DFT results

* MgHgPb2P4 (space group I-4): PET-OMAD-S (machine-learned potential) compression modulus 54 GPa
* Ag5Sn (space group C2): PBEsol compression modulus 108 GPa